Simulation summary

Q: What does DFT-HSE06 give for K₃RhH₆F₁₂ [R3̄]?
A: The calculated min. direct gap is 4.90 eV.

Task: estimate the DFT-r2SCAN result for BaCdS₂ [Pnma].
Answer: calculated min. direct gap 2.27 eV

Task: estimate the r2SCAN+rVV10 result for Na₂Be₃Al₂F₁₄ [P1].
Answer: calculated min. direct gap 7.96 eV

Task: estimate the DFT-HSE06 result for RbY2CuS4 [Cmcm].
Answer: calculated min. direct gap 2.19 eV and crystallographic density Dx 4.02 g cm⁻³